First-principles data

Q: What does DFT (PBEsol) give for ordered Sn0.5Ge0.5N (#46)?
A: The lattice constant a is 5.632 angstrom, the lattice parameter b is 7.698 angstrom, the c is 5.098 angstrom, the density is 6.591 g/cc, the mean nearest-neighbour distance is 1.961 angstrom and the shortest interatomic distance d_min is 1.843 angstrom.